Calculated properties

gas-phase reaction Ti(SH)4 → Ti(SH)3 + SH | a collision-limit estimate on PBE0-D3(BJ) (remark: not checked against measurements) | common logarithm of an upper bound on the high-pressure-limit rate constant in s⁻¹ at 200 °C: -13.5 | common logarithm of an upper bound on the high-pressure-limit rate constant in s⁻¹ at 300 °C: -7.9 | common logarithm of an upper bound on the high-pressure-limit rate constant in s⁻¹ at 400 °C: -3.9
gas-phase reaction SeH(iBu) → SeH + iBu | a collision-limit estimate on ωB97M-V//PBE0-D3(BJ) (remark: not checked against measurements) | common logarithm of an upper bound on the high-pressure-limit rate constant in s⁻¹ at 200 °C: -10.6 | common logarithm of an upper bound on the high-pressure-limit rate constant in s⁻¹ at 300 °C: -5.6 | common logarithm of an upper bound on the high-pressure-limit rate constant in s⁻¹ at 400 °C: -2.1
gas-phase reaction COF2 → CF2 + O | a collision-limit estimate on CCSD(T)//PBE0-D3(BJ) (remark: not checked against measurements) | common logarithm of an upper bound on the high-pressure-limit rate constant in s⁻¹ at 200 °C: -54.1 | common logarithm of an upper bound on the high-pressure-limit rate constant in s⁻¹ at 300 °C: -41.6 | common logarithm of an upper bound on the high-pressure-limit rate constant in s⁻¹ at 400 °C: -32.8
the gas-phase reaction Li(allyl) → Li + allyl | a collision-limit estimate on PBE0-D3(BJ) (remark: not checked against measurements) | common logarithm of an upper bound on the high-pressure-limit rate constant in s⁻¹ at 200 °C: -5.6 | common logarithm of an upper bound on the high-pressure-limit rate constant in s⁻¹ at 300 °C: -1.8 | common logarithm of an upper bound on the high-pressure-limit rate constant in s⁻¹ at 400 °C: 0.9
gas-phase reaction In(thd)3 → In(thd)2 + thd, thd: 2,2,6,6-tetramethyl-3,5-heptanedionato | a collision-limit estimate on PBE0-D3(BJ) (remark: not checked against measurements) | common logarithm of an upper bound on the high-pressure-limit rate constant in s⁻¹ at 200 °C: -18.4 | common logarithm of an upper bound on the high-pressure-limit rate constant in s⁻¹ at 300 °C: -11.1 | common logarithm of an upper bound on the high-pressure-limit rate constant in s⁻¹ at 400 °C: -5.9
the gas-phase reaction MoO2(tBu-amd)2 → MoO(tBu-amd)2 + O, tBu-amd: N,N'-di-tert-butylacetamidinato | a collision-limit estimate on r2SCAN-D4//PBE0-D3(BJ) (remark: not checked against measurements; the functionals disagree widely) | common logarithm of an upper bound on the high-pressure-limit rate constant in s⁻¹ at 200 °C: -44.3 | common logarithm of an upper bound on the high-pressure-limit rate constant in s⁻¹ at 300 °C: -33.6 | common logarithm of an upper bound on the high-pressure-limit rate constant in s⁻¹ at 400 °C: -26.0
gas-phase reaction Mo(cod)(CO)4 → Mo(cod)(CO)3 + CO, cod: 1,5-cyclooctadiene | a collision-limit estimate on ωB97M-V//PBE0-D3(BJ) (remark: not checked against measurements) | common logarithm of an upper bound on the high-pressure-limit rate constant in s⁻¹ at 200 °C: 2.1 | common logarithm of an upper bound on the high-pressure-limit rate constant in s⁻¹ at 300 °C: 4.9 | common logarithm of an upper bound on the high-pressure-limit rate constant in s⁻¹ at 400 °C: 6.9
gas-phase reaction Ta(NEt)(NEtMe)3 → Ta(NEt)(NEtMe)2 + NEtMe | a collision-limit estimate on ωB97M-V//PBE0-D3(BJ) (remark: not checked against measurements) | common logarithm of an upper bound on the high-pressure-limit rate constant in s⁻¹ at 200 °C: -20.7 | common logarithm of an upper bound on the high-pressure-limit rate constant in s⁻¹ at 300 °C: -13.5 | common logarithm of an upper bound on the high-pressure-limit rate constant in s⁻¹ at 400 °C: -8.3
gas-phase reaction AuCl(PF3) → AuCl + PF3 | a collision-limit estimate on PBE0-D3(BJ) (remark: not checked against measurements) | common logarithm of an upper bound on the high-pressure-limit rate constant in s⁻¹ at 200 °C: -7.1 | common logarithm of an upper bound on the high-pressure-limit rate constant in s⁻¹ at 300 °C: -2.7 | common logarithm of an upper bound on the high-pressure-limit rate constant in s⁻¹ at 400 °C: 0.4
gas-phase reaction GeH3(CF3) → GeH3 + CF3 | a collision-limit estimate on ωB97M-V//PBE0-D3(BJ) (remark: not checked against measurements) | common logarithm of an upper bound on the high-pressure-limit rate constant in s⁻¹ at 200 °C: -16.8 | common logarithm of an upper bound on the high-pressure-limit rate constant in s⁻¹ at 300 °C: -10.7 | common logarithm of an upper bound on the high-pressure-limit rate constant in s⁻¹ at 400 °C: -6.4
gas-phase reaction HfCl3(OSiMe3) → HfCl3 + OSiMe3 | a collision-limit estimate on PBE0-D3(BJ) (remark: not checked against measurements) | common logarithm of an upper bound on the high-pressure-limit rate constant in s⁻¹ at 200 °C: -43.9 | common logarithm of an upper bound on the high-pressure-limit rate constant in s⁻¹ at 300 °C: -32.8 | common logarithm of an upper bound on the high-pressure-limit rate constant in s⁻¹ at 400 °C: -25.1
gas-phase reaction Al(dmp)3 → Al(dmp)2 + dmp, dmp: 3-dimethylaminopropyl | a collision-limit estimate on ωB97M-V//PBE0-D3(BJ) (remark: not checked against measurements) | common logarithm of an upper bound on the high-pressure-limit rate constant in s⁻¹ at 200 °C: -17.5 | common logarithm of an upper bound on the high-pressure-limit rate constant in s⁻¹ at 300 °C: -10.6 | common logarithm of an upper bound on the high-pressure-limit rate constant in s⁻¹ at 400 °C: -5.7
the gas-phase reaction InCl2(OSiMe3) → InCl2 + OSiMe3 | a collision-limit estimate on r2SCAN-D4//PBE0-D3(BJ) (remark: not checked against measurements) | common logarithm of an upper bound on the high-pressure-limit rate constant in s⁻¹ at 200 °C: -17.5 | common logarithm of an upper bound on the high-pressure-limit rate constant in s⁻¹ at 300 °C: -10.9 | common logarithm of an upper bound on the high-pressure-limit rate constant in s⁻¹ at 400 °C: -6.4
gas-phase reaction Si(NMe2)(OiPr)3 → Si(NMe2)(OiPr)2 + OiPr | a collision-limit estimate on ωB97M-V//PBE0-D3(BJ) (remark: not checked against measurements) | common logarithm of an upper bound on the high-pressure-limit rate constant in s⁻¹ at 200 °C: -37.5 | common logarithm of an upper bound on the high-pressure-limit rate constant in s⁻¹ at 300 °C: -27.3 | common logarithm of an upper bound on the high-pressure-limit rate constant in s⁻¹ at 400 °C: -20.1
gas-phase reaction [Li(NH2)]2 → 2 Li(NH2) | a collision-limit estimate on r2SCAN-D4//PBE0-D3(BJ) (remark: not checked against measurements) | common logarithm of an upper bound on the high-pressure-limit rate constant in s⁻¹ at 200 °C: -9.7 | common logarithm of an upper bound on the high-pressure-limit rate constant in s⁻¹ at 300 °C: -5.0 | common logarithm of an upper bound on the high-pressure-limit rate constant in s⁻¹ at 400 °C: -1.6
the gas-phase reaction SiMe3(SH) → SiMe3 + SH | a collision-limit estimate on ωB97M(2)//PBE0-D3(BJ) (remark: not checked against measurements) | common logarithm of an upper bound on the high-pressure-limit rate constant in s⁻¹ at 200 °C: -26.4 | common logarithm of an upper bound on the high-pressure-limit rate constant in s⁻¹ at 300 °C: -18.8 | common logarithm of an upper bound on the high-pressure-limit rate constant in s⁻¹ at 400 °C: -13.4
the gas-phase reaction Hf(MeCp)(NEt2)3 → Hf(MeCp)(NEt2)2 + NEt2 | a collision-limit estimate on r2SCAN-D4//PBE0-D3(BJ) (remark: not checked against measurements) | common logarithm of an upper bound on the high-pressure-limit rate constant in s⁻¹ at 200 °C: -16.1 | common logarithm of an upper bound on the high-pressure-limit rate constant in s⁻¹ at 300 °C: -9.6 | common logarithm of an upper bound on the high-pressure-limit rate constant in s⁻¹ at 400 °C: -5.1
the gas-phase reaction Co(acac)(C2H4)2 → Co(acac)(C2H4) + C2H4, acac: acetylacetonato | a collision-limit estimate on CCSD(T)//PBE0-D3(BJ) (remark: not checked against measurements; a ground state's spin is unsure) | common logarithm of an upper bound on the high-pressure-limit rate constant in s⁻¹ at 200 °C: 11.9 | common logarithm of an upper bound on the high-pressure-limit rate constant in s⁻¹ at 300 °C: 13.0
gas-phase reaction TiF3(OH) → TiF3 + OH | a collision-limit estimate on ωB97M-V//PBE0-D3(BJ) (remark: not checked against measurements) | common logarithm of an upper bound on the high-pressure-limit rate constant in s⁻¹ at 200 °C: -30.4 | common logarithm of an upper bound on the high-pressure-limit rate constant in s⁻¹ at 300 °C: -22.1 | common logarithm of an upper bound on the high-pressure-limit rate constant in s⁻¹ at 400 °C: -16.3
gas-phase reaction ZnH(OMe) → ZnH + OMe | a collision-limit estimate on CCSD(T)//PBE0-D3(BJ) (remark: not checked against measurements) | common logarithm of an upper bound on the high-pressure-limit rate constant in s⁻¹ at 200 °C: -24.6 | common logarithm of an upper bound on the high-pressure-limit rate constant in s⁻¹ at 300 °C: -17.3 | common logarithm of an upper bound on the high-pressure-limit rate constant in s⁻¹ at 400 °C: -12.1
the gas-phase reaction AlCl3(NH2Me) → AlCl3 + MeNH2 | a collision-limit estimate on ωB97M(2)//PBE0-D3(BJ) (remark: not checked against measurements) | common logarithm of an upper bound on the high-pressure-limit rate constant in s⁻¹ at 200 °C: -1.1 | common logarithm of an upper bound on the high-pressure-limit rate constant in s⁻¹ at 300 °C: 2.2 | common logarithm of an upper bound on the high-pressure-limit rate constant in s⁻¹ at 400 °C: 4.5
the gas-phase reaction Zr(SiH3)(OMe)3 → Zr(SiH3)(OMe)2 + OMe | a collision-limit estimate on PBE0-D3(BJ) (remark: not checked against measurements) | common logarithm of an upper bound on the high-pressure-limit rate constant in s⁻¹ at 200 °C: -33.8 | common logarithm of an upper bound on the high-pressure-limit rate constant in s⁻¹ at 300 °C: -24.5 | common logarithm of an upper bound on the high-pressure-limit rate constant in s⁻¹ at 400 °C: -18.0
gas-phase reaction TiMe(NMe2)3 → TiMe(NMe2)2 + NMe2 | a collision-limit estimate on r2SCAN-D4//PBE0-D3(BJ) (remark: not checked against measurements) | common logarithm of an upper bound on the high-pressure-limit rate constant in s⁻¹ at 200 °C: -15.9 | common logarithm of an upper bound on the high-pressure-limit rate constant in s⁻¹ at 300 °C: -9.5 | common logarithm of an upper bound on the high-pressure-limit rate constant in s⁻¹ at 400 °C: -5.0
gas-phase reaction Se(iPr)2 → Se(iPr) + iPr | a collision-limit estimate on PBE0-D3(BJ) (remark: not checked against measurements) | common logarithm of an upper bound on the high-pressure-limit rate constant in s⁻¹ at 200 °C: -7.4 | common logarithm of an upper bound on the high-pressure-limit rate constant in s⁻¹ at 300 °C: -2.5 | common logarithm of an upper bound on the high-pressure-limit rate constant in s⁻¹ at 400 °C: 0.9